DFT results

Calculations on a Sb-on-In substitution (Sb_In) in Ga1 In1 O4 Zn1 (space group R3m) with hybrid DFT (HSE06) (remark: this charge state isn't settled) yield a distance from the Sb atom to its nearest neighbour, O (charge +2) of 2.01 Å and a displacement of the Sb atom from the lattice site (charge +2) of 0.01 Å.